Computed values

Task: estimate the r2SCAN result for Ti2NiPdCu2Ga2 in P-4m2.
Answer: L* 71, CIELAB a* 1, color parameter b* 0.00 and CIELAB chroma 1

Task: estimate the r2SCAN result for TaNb3W2Mo6 in Immm.
Answer: L* 82, CIELAB a* 1, color parameter b* -1 and CIELAB chroma 1